TiZrNbN2 (titanium zirconium niobium nitride) (R3m) / BEEF-vdW / DOS near EF (about ±0.2 eV): 0.430 states/eV per atom
LaFeCo (Imma) / DFT-r2SCAN / DOS near EF (about ±0.2 eV): 0.803 states/eV per atom / degree of spin polarisation around EF: -47.69 % / highest spin moment of any atom: 2.668 Bohr magnetons